PRuZr [P31m], neutral vacancy on the Zr sublattice, 27-atom cell, from the pure elements by SCAN (remark: doubtful: it includes the strain energy of another functional's geometry) -> defect formation energy 3.12 eV
AgCl2Li [P-4m2], neutral Ag self-interstitial, 32-atom cell, from the pure elements by HSE -> defect formation energy 2.33 eV